Calculated properties

Task: estimate the B2GP-PLYP-D3(BJ)//ωB97X-D3(BJ) result for the gas-phase ion-pair formation e⁻ + Ge(Me-amd)2 → Ge(Me-amd)⁺ + Me-amd⁻ + e⁻ (Me-amd: N,N'-dimethylacetamidinato) (remark: not checked against measurements).
Answer: thermodynamic energy threshold E$_{thr}$ at 0 K 7.11 eV

Task: estimate the CCSD(T)//ωB97X-D3(BJ) result for the gas-phase dissociative electron attachment e⁻ + Mo(NtBu)F → Mo(NtBu) + F⁻ (remark: not checked against measurements; some of this molecule's thresholds have a large triples correction; a ground state's spin is unsure; spin-contaminated).
Answer: thermodynamic energy threshold E$_{thr}$ at 0 K 2.82 eV

Q: What does B2GP-PLYP-D3(BJ)//ωB97X-D3(BJ) give for the gas-phase dissociative ionization e⁻ + WHEt5 → WHEt4 + C2H5⁺ + 2 e⁻ (remark: not checked against measurements)?
A: The thermodynamic energy threshold E$_{thr}$ at 0 K is 9.72 eV.

Task: estimate the r2SCAN-D4//ωB97X-D3(BJ) result for the gas-phase ion-pair formation e⁻ + MoCl3(NMe2) → MoCl3⁻ + NMe2⁺ (rearranged) + e⁻ (remark: not checked against measurements).
Answer: thermodynamic energy threshold E$_{thr}$ at 0 K 6.54 eV

Task: estimate the r2SCAN-D4//ωB97X-D3(BJ) result for the gas-phase dissociative electron attachment e⁻ + PdH(hfac) → PdH⁻ + hfac (hfac: hexafluoroacetylacetonato) (remark: not checked against measurements).
Answer: thermodynamic energy threshold E$_{thr}$ at 0 K 1.76 eV

Q: What does CCSD(T)//ωB97X-D3(BJ) give for the gas-phase dissociative electron attachment e⁻ + CuCp(N2) → Cu(N2)⁻ + Cp (remark: not checked against measurements; some of this molecule's thresholds have a large triples correction)?
A: The thermodynamic energy threshold E$_{thr}$ at 0 K is 2.61 eV.

Q: What does r2SCAN-D4//ωB97X-D3(BJ) give for the gas-phase dissociative ionization e⁻ + B(NH2)(NHtBu)2 → B(NHtBu)2 + NH2⁺ + 2 e⁻ (remark: not checked against measurements)?
A: The thermodynamic energy threshold E$_{thr}$ at 0 K is 15.87 eV.

Q: What does CCSD(T)//ωB97X-D3(BJ) give for the gas-phase dissociative ionization e⁻ + GeCl2(NHMe2) → GeCl(NHMe2)⁺ + Cl + 2 e⁻ (remark: not checked against measurements)?
A: The thermodynamic energy threshold E$_{thr}$ at 0 K is 10.21 eV.

Task: estimate the B2GP-PLYP-D3(BJ)//ωB97X-D3(BJ) result for the gas-phase DEA pathway of Mn(NH$_{2}$)(CO)$_{3}$ with Mn(NH$_{2}$)(CO)$_{2}$⁻ as the ionic fragment and CO as the neutral fragment (remark: not checked against measurements; the double hybrid and the other functionals disagree; a ground state's spin is unsure).
Answer: thermodynamic energy threshold E$_{thr}$ at 0 K 1.17 eV

Task: estimate the B2GP-PLYP-D3(BJ)//ωB97X-D3(BJ) result for the gas-phase dissociative ionization e⁻ + CoCp(SMe2) → Co(SMe2)⁺ + Cp + 2 e⁻ (remark: not checked against measurements).
Answer: thermodynamic energy threshold E$_{thr}$ at 0 K 9.46 eV

Q: What does CCSD(T)//ωB97X-D3(BJ) give for the gas-phase dissociative ionization e⁻ + ZnH(OSiMe3) → ZnH⁺ + OSiMe3 + 2 e⁻ (remark: not checked against measurements)?
A: The thermodynamic energy threshold E$_{thr}$ at 0 K is 12.69 eV.

Q: What does r2SCAN-D4//ωB97X-D3(BJ) give for the gas-phase dissociative ionization e⁻ + Ge(NH2)(dmamp) → Ge(NH2) + dmamp⁺ (rearranged) + 2 e⁻ (dmamp: 1-dimethylamino-2-methyl-2-propoxo) (remark: not checked against measurements)?
A: The thermodynamic energy threshold E$_{thr}$ at 0 K is 8.81 eV.

Task: estimate the ωB97M-V//ωB97X-D3(BJ) result for the gas-phase dissociative ionization e⁻ + Ti(GeH3)(NMe2)3 → Ti(GeH3)(NMe2)2 + NMe2⁺ (rearranged) + 2 e⁻ (remark: not checked against measurements).
Answer: thermodynamic energy threshold E$_{thr}$ at 0 K 9.21 eV

Q: What does ωB97M-V//ωB97X-D3(BJ) give for the gas-phase dissociative ionization e⁻ + Nb(O)Et3 → Nb(O)Et2⁺ + C2H5 + 2 e⁻ (remark: not checked against measurements)?
A: The thermodynamic energy threshold E$_{thr}$ at 0 K is 9.06 eV.

Task: estimate the r2SCAN-D4//ωB97X-D3(BJ) result for the gas-phase dissociative ionization e⁻ + BMe2(NiPr2) → BMe2 + NiPr2⁺ (rearranged) + 2 e⁻ (remark: not checked against measurements).
Answer: thermodynamic energy threshold E$_{thr}$ at 0 K 9.42 eV

Task: estimate the B2GP-PLYP-D3(BJ)//ωB97X-D3(BJ) result for the gas-phase dissociative electron attachment e⁻ + YCl2(NHtBu) → YCl(NHtBu)⁻ + Cl (remark: not checked against measurements).
Answer: thermodynamic energy threshold E$_{thr}$ at 0 K 4.26 eV